Simulation summary

crystal  system  functional  remark  core-level Hf 4f7/2 binding-energy shift (relative to the substrate's own line) [eV]
a-HfO$_2$ with OH coverage of 6.7 nm⁻²  surface Hf atom (bonded to 6 O, and to I of the adsorbate; 3.2 Å below the adsorbate-free surface's top heavy atom) beside reacted HI (split into I (on Hf) and H (on O)), 0.84 nm⁻² coverage  PBEsol ΔSCF on r2SCAN+rVV10 geometries  its lab check passed, but had no case like this; one small patch, and a learned potential made the glass; other products may be lower; less sure for a transition metal in a compound  0.22